formula; space group; functional; Bi 6s orbital occupancy per atom; occupied Bi 6s band center relative to the valence band maximum [eV]; Bi 6p orbital occupancy per atom; occupied Bi 6p band center relative to the valence band maximum [eV]; Fe 3d orbital occupancy per atom; occupied Fe 3d band center relative to the valence band maximum [eV]
bismuth iron gallium oxide (BiFe2GaO6); C2/c, No. 15; r2SCAN+U; 1.8; -8.62; 1.2; -3.85; 5.7; -5.35